Calculated properties

Within PBE, titanium vanadium oxide (TiVO3) [R3c] (-2.4% biaxial strain in the (11-20) plane, other dimensions held) is found to have a ⟨dNN⟩ of 1.969 Å, a minimum first-shell coordination distance d_min of O of 1.964 Å and a longest O bond length in the first coordination shell of 2.087 Å.
Within PBEsol, layered lithium cobalt oxide (+4.5% uniaxial strain along [0001], other dimensions held) is found to have a ⟨dNN⟩ of 1.972 Å, a minimum first-shell coordination distance d_min of O of 1.917 Å and a longest O bond length in the first coordination shell of 2.136 Å.
Within PET-OMat-S (machine-learned potential), Li2BiSbS6 [R-3] is found to have a lowest ω_opt(Γ) (< 0 if imaginary) of 42.88 cm-1.
Within rev-vdW-DF2, TiMoSe2Te2 [P3m1] is found to have a cell volume per atom of 24 A^3/atom.
zirconium tetrachloride [P2/c] (-1.5% uniaxial strain along [010]) was studied in r2SCAN (remark: doubtful), where its harmonic mean of the directional hole effective masses equals 1.819 m_0.
Within PBEsol, Hg2SSe [R3m] (on the lattice of Cd2SSe) is found to have a ⟨dNN⟩ of 2.551 Å and a mean distance between the mercury site and the 4 closest atoms of 2.582 Å.
LiNbO3-type magnesium metastannate was studied in MACE-MPA-0 (machine-learned potential), where its cell volume per atom equals 12 A^3/atom.
Within PBE+U, the Eu-Zn-Pb compound Eu2Zn5Pb [Cmcm] is found to have a max. atomic spin moment ms of 6.760 Bohr magnetons.
Within PBE, GeSi5N8 [Pm] is found to have an a-axis lattice constant of 7.722 Å, a b-axis length of 2.957 Å, a unit-cell edge length c of 7.746 Å, a density of 3.518 g/cm3, a ⟨dNN⟩ of 1.750 Å and an angle between the a and c axes of the conventional cell of 119.8 degrees.
cadmium hafnium lead oxide (Cd2HfPbO6) [I4/m] was studied in mBJ, where its electron effective mass m* equals 0.31 m_0.
Within PBE, PbAu2ZrSe4 [Imm2] is found to have a N(E) within ~0.2 eV of EF of 0.215 states/eV per atom.
Within PBEsol, the Cu-Ga-Cd compound CuGaCd [Pmmm] (-2.25% biaxial strain in the (001) plane) (remark: doubtful) is found to have a strain energy of 15.86 meV/atom and an average of the two in-plane principal stresses (tension taken as positive) of -5.482 GPa.
the Ti-Ni-Ga compound TiNiGa [P-62m] was studied in LDA, where its calculated energy band gap equals 0.0 eV.
Sr2AlNbO6 [P4/mmm] was studied in PBEsol, where its electron effective mass m* equals 0.82 m_0.
Within PBE, Sb4Bi3Br3 [C2/m] (at 4 GPa) is found to have a cell volume per atom of 30 A^3/atom.
Within MEAM (force field), the Mn-Co-Ni compound Mn3CoNi8 [P4/mmm] is found to have a lowest ω_opt(Γ) (< 0 if imaginary) of 98.26 cm-1.